Simulation summary

SrSiO3 (space group P-1)
functional: HSE06
theoretical least direct gap: 6.19 eV
theoretical band gap with spin-orbit coupling: 6.19 eV

Na2MnSnS4 (space group C2)
functional: r2SCAN+rVV10
field gradient Vzz (Mn): 5.03 ×10²¹ V/m²
field gradient's asymmetry (Mn): 0.83
quadrupole coupling size (Mn): 40.1 MHz
highest NQR line (Mn): 10.9 MHz
field gradient Vzz (Sn): 7.44 ×10²¹ V/m²
field gradient's asymmetry (Sn): 0.57